First-principles data

According to RPBE, Cl diffusion along the Σ9 (221)[1-10] symmetric tilt grain boundary in fcc Cu (remark: the same calculation in r2SCAN missed its lab check) has an energy of substitutional Cl above the most favourable Cl configuration there of 0.05 eV, an energy of substitutional Cl paired with an Cu-site vacancy, relative to the lowest-energy Cl state there of 0.00 eV and an energy difference between the Cl interstitial or interstitialcy and the most stable state of Cl there of 0.64 eV.